Calculated properties

optB88-vdW//r²SCAN+rVV10 gives tricarbonyl(trimethylenemethane)ruthenium adsorbed on a full inhibitor layer of (tert-butyl)(dimethylamino)dimethylsilane (bound by SiMe2(tBu)(NMe2) + H* → SiC6H15* + C2H7N; 2.1 per nm²), less one molecule per cell, on amorphous SiO2 with 4.1 OH per 100 Å² of surface (cell footprint 1.45 nm²) (remark: not checked against measurements; one patch of a glass that a learned potential made; the slab has a lower form) a molecular adsorption energy (negative if bound) of -0.88 eV.